crystal	space group	system	functional	result
Al$_2$O$_5$Zr	P$\bar{1}$	-	r²SCAN	density 4.15 g/cm³; cohesive energy 6.73 eV/atom
Ag$_2$AlInTe$_4$	I$\bar{4}$	light: sun, lifetime: 1, gap: HSE06, bands: semilocal	AMSET (on r2SCAN's bands)	mobility of electrons in the cell 785.2 cm²/(V s); mobility of holes in the cell 76.0 cm²/(V s)
CrF$_7$Mn	C2	-	r2SCAN+U+rVV10	density 3.97 g/cm³; energy above competing phases -1 meV/atom
Fe7O8(OH)4	Cm	-	r2SCAN+U+rVV10	volume 10.4 Å³ per atom